DFT results

| Compound | Symmetry | System | Method | Remark | Result |
|---|---|---|---|---|---|
| trigonal ordered Ga$_{0.5}$Al$_{0.5}$As | P3m1, #156 | Cd incorporated on the Ga sublattice (site 1 of 3), 1-in-12 replacement | HSE06 | doubtful: it includes the strain energy of another functional's geometry | ΔE$_{sub}$ 1.53 eV |
| (010) orthorhombic Ni1 Sc3 Zn2 surface | Cmmm, #65 | 6.9 Å thin film | HSE06 | - | density of states within about 0.2 eV of the Fermi energy 0.896 states/eV per atom |
| monoclinic Ag1 Ga1 O8 S1 Se1 | Cm, #8 | - | HSE06 | - | mean atomic volume 13.6 Å³ per atom |
| monoclinic Cs1 H2 I1 S1 | P2$_1$/m, #11 | Se incorporated on the I sublattice, 1-in-6 replacement | r²SCAN | - | calculated largest spacing between adjacent energy levels near the Fermi level 2.775 eV; calculated energy gap between occupied and unoccupied states 0.755 eV |
| tetragonal Fe3 Ga1 Ni4 | I4/mmm, #139 | neutral Ga-on-Fe antisite defect (next to 4 Ga and 8 Ni), supercell size: 32 atoms, reference: pure elements | N12 | doubtful: it includes the strain energy of another functional's geometry | ΔE$_f$ -0.74 eV |
| (100) monoclinic Cu2 Ge3 O8 surface | C2/m, #12 | 14.4 Å thin film | HSE06 | not the ground state | max. atomic spin moment m$_s$ 0.786 Bohr magnetons |
| Na2Li2PbSb2 | - | (10-11) film, about 8 Å thick (on the ordered crystal's own axes), with Cu for the outermost Li | HSEsol | - | calculated energy gap 0.63 eV |
| orthorhombic Se1 Te1 W1 | Pmmn, #59 | - | HSE06 | - | calculated minimum vertical band gap 1.328 eV |
| tetragonal Ag1 Ca3 Mg2 | P4/mmm, #123 | - | HSE06 | - | density of states within about 0.4 eV of the Fermi energy 0.644 states/eV per atom |
| stannite Cu$_2$HgSnSe$_4$ | - | Rh incorporated on the Cu sublattice, 1-in-8 replacement | PET-OMat-S (machine-learned potential) | - | ΔE$_{sub}$ 1.16 eV |
| (11$\bar{2}$0) trigonal As1 Br6 Cd1 Tl1 surface | P312, #149 | 3.5 Å thin film | HSE06 | - | surface energy 0.09 J m-2 |
| (100) tetragonal Ga2 Rh2 Sr1 surface | P4/nmm, #129 | 4.3 Å thin film | optB88-vdW | doubtful | density of states within about 0.2 eV of the Fermi energy 0.414 states/eV per atom |
| D022 VAl$_3$ | I4/mmm, #139 | Li incorporated on the Al sublattice (site 2 of 2), 1-in-27 replacement | HSE06 | doubtful: the average over energy may be far from the value at the Fermi level itself, and can even change the other way | density of states within about 0.4 eV of the Fermi energy 0.296 states/eV per atom |
| trigonal Ba3 Hf2 O9 Zr1 | P$\bar{3}$m1, #164 | neutral Ba vacancy (site 2 of 2), supercell size: 45 atoms, reference: pure elements | SevenNet-0 (machine-learned potential) | - | ΔE$_f$ 7.64 eV |
| (11$\bar{2}$0) trigonal Cu2 In1 La1 O4 surface | P$\bar{3}$m1, #164 | 9.0 Å thin film | BLYP+D3 | - | ionization energy 3.77 eV |
| tetragonal Bi2 O2 Sr5 | P4/mmm, #123 | Cl incorporated on the O sublattice, 1-in-8 replacement | HSE06 | - | calculated largest spacing between adjacent energy levels near the Fermi level 1.299 eV; calculated energy gap between occupied and unoccupied states 0.000 eV |
| GeSi13 | P1 | neutral Ge-on-Si antisite (site 4 of 7), 42-atom cell, Ge-rich | LDA | doubtful: it includes the strain energy of another functional's geometry | ΔE$_f$ 0.02 eV |
| ScPd5Zn4 | P4/mmm | (101) surface, 9.3 Å film | HSE06 | - | calculated energy gap 0.00 eV |
| (100) triclinic ordered Mg$_{0.8}$Zn$_{0.2}$In surface | P$\bar{1}$, #2 | 10.1 Å thin film | PBEsol | - | density of states within about 0.2 eV of the Fermi energy 0.403 states/eV per atom |
| (100) tetragonal Co3 Pt1 surface | I4/mmm, #139 | 7.2 Å thin film | HSE06 | doubtful: the cells may be in different spin or electronic states, so their differences needn't come from the stated change | magnetization M 1.62 Bohr magnetons per atom |
| (10$\bar{1}$0) rhombohedral Au1 Ni1 Sn6 surface | R$\bar{3}$, #148 | 9.2 Å thin film | r2SCAN+rVV10 | - | workfunction 4.16 eV |
| rhombohedral Ag3 Fr1 Rb2 Sb2 | R$\bar{3}$m, #166 | neutral Fr-on-Rb antisite defect, 32-atom simulation cell | CAM-B3LYP | - | calculated largest spacing between adjacent energy levels near the Fermi level 4.239 eV; calculated energy gap between occupied and unoccupied states 4.239 eV |
| hexagonal Al2 Fe3 Ge1 | P6$_3$/mmc, #194 | Cu incorporated on the Fe sublattice, 1-in-18 replacement | r²SCAN | - | ΔE$_{sub}$ 0.39 eV |
| trigonal Pt3 S2 Se3 Te1 | P3m1, #156 | neutral Se self-interstitial, 36-atom simulation cell | BEEF-vdW | - | density of states within about 0.4 eV of the Fermi energy 0.263 states/eV per atom |
| tetragonal Au1 Mg3 Pt12 | P4/mmm, #123 | Zn incorporated on the Mg sublattice (site 1 of 2), 1-in-6 replacement | HSE06 | - | ΔE$_{sub}$ 0.98 eV |
| trigonal Ba1 Cl6 In1 Li1 | P312, #149 | Se incorporated on the Cl sublattice, 5.56% Se-doped | PBEsol | - | total spin moment per cell 1 Bohr magnetons; max. atomic spin moment m$_s$ 0.607 Bohr magnetons |
| (001) tetragonal Ni4 P2 Yb1 surface | P4$_2$/mnm, #136 | 7.1 Å thin film | HSE06 | doubtful: it includes the strain energy of another functional's geometry | surface energy 1.78 J m-2 |
| monoclinic Ag1 Cs1 S3 | C2/c, #15 | Br incorporated on the S sublattice (6-fold site), 1-in-24 replacement | HSE06 | - | calculated largest spacing between adjacent energy levels near the Fermi level 2.189 eV; calculated energy gap between occupied and unoccupied states 0.000 eV |
| tetragonal Al1 Au3 Ba2 Zn4 | P$\bar{4}$m2, #115 | neutral Zn vacancy (site 2 of 3), supercell size: 40 atoms, reference: pure elements | PBEsol | - | ΔE$_f$ 0.80 eV |
| (110) tetragonal Au1 Ru1 Ti2 surface | P4/mmm, #123 | 10.7 Å thin film | r²SCAN | doubtful | density of states within about 0.2 eV of the Fermi energy 0.926 states/eV per atom |
| AuAl | P4/nmm | neutral C interstitial, 32-atom cell | N12 | - | density of states within about 0.4 eV of the Fermi energy 0.245 states/eV per atom |
| WPd4 | I4/m | - | BEEF-vdW | - | mean atomic volume 15.4 Å³ per atom |